We ran HSE06-D3(BJ)//r2SCAN+rVV10 with a ωB97M-V cluster correction on the reaction Ge2H6(g) → GeH3* + GeH3* (dissociative adsorption) at the two atoms of one dimer (bare Ge and bare Ge) on otherwise H-covered Si0.5Ge0.5(001)-2×1, strained to the lattice of Si (−2.0%) (2.36 nm² cell) (remark: r2SCAN+rVV10 missed its lab check on barriers; one random arrangement of the alloy; other bonds change too; the product isn't quite the equation's) and found that its activation energy of the reverse reaction is 1.43 eV.

When the etch step (*Si)2(*SiH)SiH + HF(g) + NH3(g) → (*Si)2(*SiH)SiF + H2(g) + NH3(g) (HF replacing H, with NH3 as the proton's relay) on Si(100)-(2×1), with one H on each dimer atom (1.18 nm² cell) is calculated with ωB97M-V//r2SCAN+rVV10 with a CCSD(T) cluster correction (remark: r2SCAN+rVV10 missed its lab check on barriers; a barrierless path may exist; a higher saddle may lie on the way; the saddle covers only a later part of the step; the saddle covers only part of the step), the backward barrier from the adsorbed product state is 1.38 eV.

When V_O near the a-Al2O3/a-InGaZnO4 interface (1.4 Å into the amorphous Al2O3 from interface 2, total charge +1, reaction: H in the O vacancy → the vacancy + H on a nearby anion) is calculated with DFT-r2SCAN (remark: one path at one site in one model; the products have a lower arrangement; not checked against measurements), the reverse reaction barrier is 1.14 eV and the reaction energy, ΔE is 1.38 eV.

We ran HSE06-D3(BJ)//r2SCAN+rVV10 on the reaction O-H* + Si2Cl6 → O-Si(SiCl3)Cl2* + HCl (first ligand exchange; SiCl3 = trichlorosilyl) on hydroxylated α-Al2O3(0001), with 15.3 bridging OH per nm² (1.37 nm² cell) (remark: r2SCAN+rVV10 missed its lab check on barriers; other bonds change too) and found that its backward barrier from the adsorbed products is 1.54 eV.

We ran RPBE on Si dangling-bond defect of the Si_2O≡Si type near the interface of SiO2 on Si(001) (1.2 Å into the Si from interface 1, total charge 0, reaction: Si-H + H2O → Si-OH + H2) (remark: one path at one site in one model; the products have a lower arrangement; not checked against measurements) and found that its reverse reaction barrier is 1.01 eV and its reaction energy, ΔE is 0.49 eV.

When near-interfacial oxygen vacancy in the Si4O5N2/Si(001) system (4.7 Å into the amorphous Si4O5N2 from interface 1, total charge 0, reaction: among the atoms of Si-Si + a free H atom, a step that forms Si-H) is calculated with RPBE (remark: one path at one site in one model; a more direct path may be much lower; a doubtful saddle; no saddle lies above both ends; more than one step, with one saddle converged; not checked against measurements), the reverse reaction barrier is 2.72 eV.

When a Si dangling bond (backed by two Si and one Ge, a centre of the Pb family) near the interface of SiO2 on strained Si0.75Ge0.25(001), lattice-matched in-plane to Si (0.9 Å into the Si0.75Ge0.25 from interface 1, total charge 0, reaction: Si• + NH3 → Si-NH2 + H) is calculated with DFT-HSE06 (remark: one path at one site in one model; the bonds that change differ from those named; the released atom ends up bonded, not free; may include a change elsewhere in the stack; the products have a lower arrangement; not checked against measurements), the reverse reaction barrier is 0.59 eV.

When ordinary oxygen site in the vicinity of the interface of amorphous HfO2 on amorphous In2O3 (1.6 Å into the amorphous In2O3 from interface 2, total charge +1, reaction: O-H → H on another O, sought towards the channel's middle) is calculated with DFT-r2SCAN (remark: one path at one site in one model; not checked against measurements), the reverse reaction barrier is 0.59 eV.

When a Ga dangling bond (backed by two Sb and one O) near the interface of Al2O3 on Ga-terminated GaSb(001) (0.2 Å into the GaSb from interface 1, the upper cation-terminated (001) face of GaSb against Al2O3, total charge 0, reaction: Ga• + H2 → Ga-H + H) is calculated with HISS (remark: one path at one site in one model; the released atom ends up bonded, not free; the products have a lower arrangement; not checked against measurements), the reverse reaction barrier is 1.21 eV and the reaction energy, ΔE is 0.29 eV.

When the reaction HfCl3* → HfCl2* + Cl* (further dissociation; following HfCl4 → HfCl3* + Cl*; the grafted Hf is bonded to two Ge of the surface) on bare Ge(100)-p(2×2), buckled-dimer reconstruction (in-plane supercell area 1.28 nm²) is calculated with rev-vdW-DF2//r2SCAN+rVV10 (remark: not checked against measurements; other bonds change too), the activation energy of the reverse reaction is 1.10 eV.

When the reaction N-MoCl4* + NH3 → N-MoCl3(NH2)* + HCl (co-reactant's ligand exchange; following N-H* + MoCl5 → N-MoCl4* + HCl; the grafted Mo is bonded to one N of the surface; one surface proton has also moved) on β-Si3N4 (0001) surface with NH2 and NH densities of 6.0 and 6.0 nm⁻², respectively (in-plane supercell area 1.50 nm²) is calculated with RPBE//r2SCAN+rVV10 (remark: r2SCAN+rVV10 missed its lab check on barriers; other bonds change too), the backward barrier from the adsorbed products is 0.30 eV and the overall activation energy, largest rise from any state to a later one, with desorption included is 1.09 eV.

We ran RPBE//r2SCAN+rVV10 on the reaction Ga(CH3)3(g) + H* → Ga(CH3)2* + CH4(g) (exchange with a surface group; the molecule's C atom bonds to the surface group's H atom, and the rest of the molecule stays on the surface) at a surface Ga atom on GaN(0001) with adsorbed H (θ_H = 0.75 ML, cell area 1.05 nm²) (remark: not checked against measurements; other bonds change too; the product isn't quite the equation's) and found that its backward barrier from the adsorbed products is 1.08 eV.